We ran rev-vdW-DF2 on the dissociation step *Ir(CH2CHCH2)(CO)3 → *Ir(CH2CHCH2)(CO)2 + *CO on O/Ir(111) with 7.4 O atoms per nm² already on the surface (1.61 nm² cell) and found that its transition-state Ir–O bond length for the bond being broken is 2.74 Å, its abs(ν_imag) at the TS, rigid slab is 103 cm⁻¹, its net charge on the adsorbate at the saddle point (Bader partitioning) is -0.14 e and its zero-point vibrational energy correction to the forward reaction barrier is -0.01 eV.